First-principles data

α-cristobalite SiO2(101) with 4.9 single silanols per nm², reaction O-H* + AlH3(NMe3) → O-AlH2(NMe3)* + H2 (first ligand exchange), 1.63 nm² cell by RPBE//r2SCAN+rVV10 (remark: not checked against measurements) => adsorption energy E_ads of the reactant (negative = exothermic) -0.08 eV, ΔE from infinitely separated reactants to infinitely separated products -1.25 eV, ΔE from infinitely separated reactants to infinitely separated products for the best of the sites tested -1.41 eV, relative energy of the adsorbed product state before desorption (separated reactants = 0) -1.19 eV, energy of desorption of the volatile reaction product -0.06 eV
Si(100)-2×1 fully terminated by H–Si–Si–H dimers, reaction Si-H* + Ge2H6 → Si-GeH3* + GeH4 (ligand exchange on a hydrogen-ended surface; GeH3 = germyl), simulation box cross-sectional area: 1.18 nm2 by rev-vdW-DF2//r2SCAN+rVV10 (remark: not checked against measurements) => adsorption energy E_ads of the reactant (negative = exothermic) -0.37 eV, ΔE from infinitely separated reactants to infinitely separated products 1.00 eV, ΔE from infinitely separated reactants to infinitely separated products for the best of the sites tested -0.18 eV, relative energy of the adsorbed product state before desorption (separated reactants = 0) 0.83 eV, energy of desorption of the volatile reaction product 0.17 eV
amorphous Si3N4 slab bearing 4.3 NH2 and 4.3 NH per square nanometer of surface, etch step (*N)2SiF2 + HF(g) → (*N)SiF3 + *NH (HF breaking the Si-N back bond, with a neighbouring group of the surface as the proton's relay; once the site has reacted with 1 HF), cleavage of the 1.73 Å bond of the Si initially coordinated by F at 1.59 and 1.60 Å and N at 1.72 and 1.73 Å, cell area 1.16 nm² by rev-vdW-DF2//r2SCAN+rVV10 (remark: not checked against measurements; one patch of a glass that a learned potential made; one site of one small amorphous model; the surface is metastable, as it has a lower form) => adsorption energy E_ads before reaction (negative = exothermic) -0.76 eV, reaction energy from separated reactants to product at the most favorable site found -1.33 eV
Ge(110), with one H on each top Ge atom, etch step (*Ge)(*GeH)2GeH + N2O(g) → (*GeH)2GeH-O-*Ge + N2(g) (N2O inserting O into the Ge-Ge back bond), 1.36 nm² cell by r2SCAN+rVV10 (remark: not checked against measurements) => adsorption energy E_ads before reaction (negative = exothermic) -0.14 eV, relative energy of the separated products (separated reactants = 0) -2.39 eV, relative energy of the adsorbed product state (separated reactants = 0) -2.47 eV, E_des of the gaseous product 0.07 eV